Simulation summary

ordered zinc blende GaInAs2, diffusion of interstitial Zn, 2+ charge state
functional: r2SCAN
migration barrier (within the (0 0 1) plane): 0.72 eV

polar orthorhombic HfO2 in Pca21, Si atom occupying a Hf lattice site
functional: r2SCAN
transition level above valence band (+1/0): 0.28 eV
transition level above valence band (0/-1): 4.11 eV
transition level above valence band (-1/-2): 4.37 eV

3C-SiC, diffusion of interstitial Au, 1+ charge state
functional: r2SCAN
migration barrier (in all three dimensions): 1.77 eV

tetragonal AlCuBr4 in P-42c, Be atom occupying an Al lattice site
functional: HSE06
remark: further charges may be stable
transition level above valence band (0/-1): 0.63 eV
transition level below conduction band (0/-1): 3.35 eV